With r2SCAN+D4, we obtain for the neutral As self-interstitial (Asᵢ) in In₄Ga₃PAs₆ (space group P1) (calculated in a cell of 28 atoms) (remark: doubtful) a net spin moment of the cell of 0.333 μB and a largest spin moment on one atom of 0.080 μB.
With HSE06, we obtain for the (100) surface of SrLaCo (space group Cmcm) (5.9 Å film) (remark: doubtful: it includes the strain energy of another functional's geometry) a surface energy of 0.33 J/m2.
With DD-r2SCANH, we obtain for a neutral O monovacancy (V_O) in CaPdO₃ (space group P6₃22) (calculated in a cell of 30 atoms) a calculated widest gap near the Fermi level of 1.980 eV and a calculated gap between filled and empty levels of 1.980 eV.
Calculations on ordered Ta₀.₂₅Nb₀.₇₅Se₂ (space group P-3m1) with LDA yield a density of states within about 0.4 eV of the Fermi level of 0.516 states/eV per atom and an energy of mixing from TaSe2 and NbSe2 in the P-3m1 structure of -1.188 meV/atom.
Calculations on Hf₂Zr₄CO₂ (space group C2/m) with r²SCAN yield a bulk modulus of 171 GPa.
With AM05, we obtain for V₃B₂ (space group P4/mbm) a density of states within about 0.4 eV of the Fermi level of 0.403 states/eV per atom.
Calculations on vanadium at the Si position in CuSiO₃ (space group Pmma) (1 out of 8) with r2SCAN+rVV10 (remark: not the ground state; doubtful) yield a net spin moment of the cell of 7 μB and a largest spin moment on one atom of 0.722 μB.
With GGA-PBEsol, we obtain for a neutral Se vacancy in Pb4SeTe3 (space group C2/m) (48-atom cell) a calculated widest gap near the Fermi level of 0.360 eV and a calculated gap between filled and empty levels of 0.360 eV.
Calculations on W substituting for Zr in Y3ZrO (space group R-3m) (1 in 7) with GGA-PBEsol yield a substitution energy of 1.36 eV.
Calculations on WNi₁₂Zn₃ (space group P4/mmm) with PET-OMat-S (machine-learned potential) yield an elastic constant C44 of 115.3 GPa and a Poisson's ratio (Hill average) of 0.312.
With r2SCAN+rVV10, we obtain for a neutral I monovacancy (V_I) (site 1 of 2) in NaIn₂BiI₆ (space group R3) (calculated in a cell of 30 atoms) a net spin moment of the cell of 1 μB and a largest spin moment on one atom of 0.476 μB.
With r²SCAN, we obtain for PtNiCu₂Al₆ (space group P3m1) a lattice constant a of 4.143 Å and a lattice constant c of 9.902 Å.
With MACE-MPA-0 (machine-learned potential), we obtain for LaYP₂ (space group R-3m) a volume of 25.1 Å³/atom.
With GGA-PBEsol, we obtain for WAl (110) (space group P4/nmm) (11.5 Å thick layer) a surface energy of 2.16 J/m2.
With r2SCAN+rVV10, we obtain for Al substituting for Ni in Ni2GeO4 (space group Fd-3m) (1 in 8) (remark: doubtful: the moment doesn't fit the electron count, so bands are partly filled on this k-mesh) a net spin moment of the cell of 13.14 μB and a largest spin moment on one atom of 1.639 μB.
Calculations on ZrCr₆Ge₆ (space group P6/mmm) with PET-OMat-S (machine-learned potential) yield a formation energy of -0.20 eV/atom.